{"compound": "Zr-Pd-Ag compound ZrPdAg", "space_group": "I4mm, tetragonal", "method": "LDA", "density of states N(E) averaged over approximately EF ± 0.4 eV [states/eV per atom]": 0.504}
{"compound": "Cu₂GeSe₃", "space_group": "P31m, trigonal", "method": "AM05", "density of states N(E) averaged over approximately EF ± 0.4 eV [states/eV per atom]": 0.467}
{"compound": "Sr-Pt-Al compound SrPt₂Al₉", "space_group": "P6/mmm, hexagonal", "method": "TPSS", "density of states N(E) averaged over approximately EF ± 0.4 eV [states/eV per atom]": 0.377}
{"compound": "Pt₂NbTaS₆Se₂", "space_group": "Cm, monoclinic", "method": "SCAN+rVV10", "density of states N(E) averaged over approximately EF ± 0.4 eV [states/eV per atom]": 0.327, "ΔE_mix vs. Pm NbPtS₃Se and Pm TaPtS₃Se [meV/atom]": -0.119}
{"compound": "Rh-Cd compound RhCd₂", "space_group": "P4/mmm, tetragonal", "method": "LDA", "density of states N(E) averaged over approximately EF ± 0.4 eV [states/eV per atom]": 0.369}
{"compound": "AgInSb", "space_group": "Ima2", "method": "r²SCAN", "remark": "doubtful: the k-mesh, or the interpolation on it, may be too coarse", "density of states N(E) averaged over approximately EF ± 0.4 eV [states/eV per atom]": 0.385}
{"compound": "CaRh2Sn2", "space_group": "Fmmm", "method": "optPBE-vdW", "density of states N(E) averaged over approximately EF ± 0.4 eV [states/eV per atom]": 0.477}
{"compound": "Ta-V-Ir compound TaVIr₁₀", "space_group": "C2/m, monoclinic", "method": "LDA", "density of states N(E) averaged over approximately EF ± 0.4 eV [states/eV per atom]": 0.722}
{"compound": "Hf2ZrGa3Al6", "space_group": "Fmmm", "system": "at 4 GPa", "method": "LDA", "density of states N(E) averaged over approximately EF ± 0.4 eV [states/eV per atom]": 0.311}
{"compound": "Zr-Ta-Cu-Au compound Zr₄Ta₄CuAu₃", "space_group": "I4mm, tetragonal", "method": "r2SCAN+D3(BJ)-ATM", "density of states N(E) averaged over approximately EF ± 0.4 eV [states/eV per atom]": 0.782}
{"compound": "Ta-Ni compound Ta₂Ni", "space_group": "Fmmm, orthorhombic", "method": "N12", "density of states N(E) averaged over approximately EF ± 0.4 eV [states/eV per atom]": 0.879}
{"compound": "La-Zr-Bi-Pb compound La₄Zr₄Bi₃Pb", "space_group": "I4mm, tetragonal", "method": "r²SCAN", "density of states N(E) averaged over approximately EF ± 0.4 eV [states/eV per atom]": 0.948, "highest Γ-point phonon frequency of the simulation cell [cm⁻¹]": 195.5, "ΔE_mix vs. P4/nmm LaZrBi and P4/nmm LaZrPb [meV/atom]": -2.141}